Crystal, System, Method, Remark, Result
W diffusion along the Σ9 (221)[1-10] symmetric tilt grain boundary in bcc Mo, -, DFT-PBEsol, the same calculation in r2SCAN missed its lab check, "relative energy of substitutional W, referenced to the most stable W state there 0.00 eV; relative energy of the substitutional W–vacancy pair on Mo sites, referenced to the most stable W state there 0.64 eV; excess energy of interstitial or interstitialcy W over the most favorable W state there 0.72 eV"
otherwise hydrogen-terminated 4H-SiC(11-20) surface, "reaction AlCl3(g) → AlCl2* + Cl* (dissociative adsorption; AlCl2 goes to the C atom and Cl to the Si atom) at two bonded surface atoms (bare Si and bare C), A_cell = 1.07 nm²", r²SCAN+rVV10, "its k-points omit Γ, so the gap may be too wide", top of the slab's occupied states referenced to vacuum before the step -5.06 eV; E_LUMO − E_vac of the slab before reaction -3.04 eV
monoclinic HfO2(001) hydroxylated to 7.6 bridged OH groups/nm², "surface Hf atom (bonded to 6 O, and to F of the adsorbate; 1.1 Å below the adsorbate-free surface's top heavy atom) beside reacted ClF3 (split into ClF2 (on Hf and O) and F (on Hf)), surface coverage 0.95 nm⁻²", r²SCAN ΔSCF on r²SCAN+rVV10 geometries, "its lab check passed, but had no case like this; its calibration, in a metal, may not carry over; other products may be lower; less sure for a transition metal in a compound", "Hf 4f7/2 binding energy (referenced to the vacuum level of the adsorbate-free surface, calibrated to one measured line) 22.06 eV"
HCOO adsorbed on Ru(10-15) precovered with 0.6 cymene per nm², "1.69 nm² cell, cymene: p-cymene", rev-vdW-DF2, this method missed its lab check on clean surfaces; the search may have missed a lower arrangement of the layer; the clean surface's cell may differ in width, shift in adsorption energy vs. the clean surface (positive if weaker) 0.04 eV